Computed values

HSE06 predicts that BaCu2SiS4 (I222) has a mean atomic volume of 22.6 A^3/atom.